{"compound": "free-standing (01-11) film of 6 cation layers cut from hexagonal (P-3m1) La2O3", "system": "3.9 × 3.9 × 6.1 Å cell setting, 2×1 lateral supercell, uptake of 5 HF per 55 Å² of each surface", "method": "one-shot HSE06 on r²SCAN+rVV10 orbitals and geometries", "remark": "not checked against measurements", "surface energy γ (mean of both faces, relative to the crystal and free HF at 0 K) [J/m2]": -1.93, "energy relative to the bulk hexagonal (P-3m1) phase and free HF at 0 K [meV per cation]": -549.9, "average adsorption energy E_ads per HF molecule, referenced to the clean slab (negative if favourable) [eV]": -1.780}
{"compound": "ZrO2 in the tetragonal P42/nmc phase", "system": "pinned to the (111) surface mesh of the polar phase at +2% biaxial strain, own lowest-energy film orientation", "method": "r²SCAN+rVV10", "Born effective charge Z* of Zr (average) [e]": 5.41, "Born effective charge Z* of O (average) [e]": -2.70}
{"compound": "low-quartz SiO2 (0001) surface capped with F at 9.7 atoms per nm²", "system": "etch step (*O)SiF3 + CF2(g) → SiF3-CF2-*O (CF2 inserting into the Si-O back bond; once the site has reacted with 1 HF), in-plane cell area of 1.44 nm²", "method": "r²SCAN+rVV10", "remark": "charges from the smooth valence density", "transition-state Bader charge summed over all atoms of the incoming gas [e]": -0.14, "net charge of the gas-derived atoms from Bader analysis of the adsorbed product state [e]": -0.08}
{"compound": "amorphous InGaZnO4 with a surface OH density of 6.9 nm⁻²", "system": "Cl atom (bonded to Zr; accepting an H bond from O; Cl-Zr 2.44 Å) of intact adsorbed ZrCl4, 0.86 nm⁻² coverage", "method": "r²SCAN+rVV10", "remark": "one small patch, and a learned potential made the glass; the surface is metastable, as it has a lower form; a bond of the surface opens", "H···A distance as acceptor A in O–H···A [angstrom]": 2.46, "z − z(top heavy atom of the adsorbate-free surface) [angstrom]": 1.8}